{"compound": "BaMg2I6", "space_group": "P-31m", "system": "(0001) surface", "method": "r²SCAN+rVV10", "IP [eV]": 6.85}
{"compound": "rhombohedral KCoO2 (potassium cobalt oxide)", "space_group": "R-3m", "system": "(10-14) surface, without spin polarization", "method": "r²SCAN+rVV10", "IP [eV]": 2.56}
{"compound": "Th5N6H2", "space_group": "R-3m", "system": "(0001) surface", "method": "r²SCAN+rVV10", "IP [eV]": 4.32}
{"compound": "chalcopyrite ZnSiAs2", "space_group": "I-42d", "system": "(110) surface", "method": "r²SCAN+rVV10", "IP [eV]": 5.38}
{"compound": "monoclinic Ge5O8F4(100) slab", "space_group": "P2/m", "method": "r²SCAN+rVV10", "IP [eV]": 9.93}
{"compound": "monoclinic LiCuO2 (lithium copper oxide)", "space_group": "C2/m", "system": "(10-1) surface", "method": "r²SCAN+rVV10", "IP [eV]": 6.23}
{"compound": "trigonal CdGe2I6(0001) slab", "space_group": "P-31m", "method": "r²SCAN+D4", "IP [eV]": 6.11}
{"compound": "monoclinic ScNbN2Br2(010) slab", "space_group": "P2/c", "method": "r²SCAN+rVV10", "IP [eV]": 6.81}
{"compound": "CsCl-type TlBr", "space_group": "Pm-3m", "system": "(211) surface", "method": "r²SCAN+rVV10", "IP [eV]": 5.85}
{"compound": "monoclinic Mg2AlTeI5(010) slab", "space_group": "Cm", "method": "r²SCAN+rVV10", "IP [eV]": 6.22}
{"compound": "CaLaTeI3", "space_group": "P21/m", "system": "(001) surface", "method": "r²SCAN+rVV10", "IP [eV]": 6.14}
{"compound": "rhombohedral Ba2CaB6O12(01-15) slab", "space_group": "R-3", "method": "r²SCAN+rVV10", "IP [eV]": 5.88}
{"compound": "monoclinic InSbO4(11-1) slab", "space_group": "P2/c", "method": "r²SCAN+rVV10", "IP [eV]": 7.53}
{"compound": "hexagonal La2O3(01-11) slab", "space_group": "P-3m1", "method": "r2SCAN", "IP [eV]": 5.01}
{"compound": "orthorhombic RbSi3P3(010) slab", "space_group": "Cmc2_1", "method": "r²SCAN+rVV10", "IP [eV]": 3.36}
{"compound": "orthorhombic MgH2F4(110) slab", "space_group": "Pnnm", "method": "r²SCAN+rVV10", "IP [eV]": 10.28}
{"compound": "orthorhombic CsSiN2H(010) slab", "space_group": "Pca2_1", "method": "r²SCAN+rVV10", "IP [eV]": 1.28}
{"compound": "ThPtSn", "space_group": "F-43m", "system": "(100) surface", "method": "r²SCAN+rVV10", "IP [eV]": 3.78}
{"compound": "trigonal Hf2N2ICl(0001) slab", "space_group": "P-3m1", "method": "r²SCAN+D4", "IP [eV]": 5.74}
{"compound": "orthorhombic CrSiO5(010) slab", "space_group": "Cmc2_1", "system": "without spin polarization", "method": "r²SCAN+rVV10", "IP [eV]": 9.06}
{"compound": "monoclinic CoSbSe(100) slab", "space_group": "P2_1/c", "system": "without spin polarization", "method": "r²SCAN+rVV10", "IP [eV]": 4.85}
{"compound": "Bi2NF3", "space_group": "P-4m2", "system": "(112) surface", "method": "r²SCAN+rVV10", "IP [eV]": 4.84}
{"compound": "rhombohedral KCoS2 (potassium cobalt sulfide)", "space_group": "R-3m", "system": "(10-14) surface, without spin polarization", "method": "r²SCAN+rVV10", "IP [eV]": 3.81}
{"compound": "monoclinic Pb2CdO2I2(001) slab", "space_group": "C2/m", "method": "r²SCAN+rVV10", "IP [eV]": 5.82}
{"compound": "zavaritskite (BiOF)", "space_group": "P4/nmm", "system": "(001) surface", "method": "r²SCAN+rVV10", "IP [eV]": 6.96}
{"compound": "orthorhombic TbBS3(100) slab", "space_group": "Pna2_1", "method": "r2SCAN", "remark": "4f levels left out", "IP [eV]": 5.92}
{"compound": "orthorhombic MgSeO3(001) slab", "space_group": "Pnma", "method": "r2SCAN", "IP [eV]": 6.68}
{"compound": "tetragonal CdSb2O6(100) slab", "space_group": "P4_2/mnm", "method": "r²SCAN+rVV10", "IP [eV]": 8.28}
{"compound": "monoclinic Pb4CdO4I2(001) slab", "space_group": "C2/m", "method": "r²SCAN+rVV10", "IP [eV]": 5.33}
{"compound": "monoclinic BiBr3 (bismuth bromide)", "space_group": "C2/m", "system": "(001) surface", "method": "optB86b-vdW", "IP [eV]": 7.20}
{"compound": "pre-perovskite PbTiO3(110) slab", "expt.": "PbTiO3 (P4mm): ionisation energy = 6.9 eV (valence band maximum relative to vacuum)", "method": "r²SCAN+rVV10", "IP [eV]": 5.31}
{"compound": "orthorhombic Si2N3H(110) slab", "space_group": "Cmc2_1", "method": "r²SCAN+rVV10", "IP [eV]": 6.70}